Simulation summary

At the r2SCAN+SOC level, the (110) surface of ScAg8 (I4/mmm) (6.1 Å film) shows a surface energy per unit area of 0.94 J m-2.
At the DFT (PBEsol) level, LaFe2Si (#166) shows a softest optical mode frequency at q = 0 (negative if unstable) of 81.82 cm⁻¹.